PtSeTe (P2$_{1}$/m, No. 11), neutral Pt-on-Te antisite defect (PtTe), periodic cell with 24 atoms
functional: MVS
electronic DOS in a window of about ±0.4 eV centered on the Fermi energy: 0.239 states/eV per atom

CaNi$_{3}$Al$_{2}$ (P6/mmm, No. 191), neutral Ca monovacancy (VCa), periodic cell with 36 atoms
functional: BEEF-vdW
electronic DOS in a window of about ±0.4 eV centered on the Fermi energy: 0.479 states/eV per atom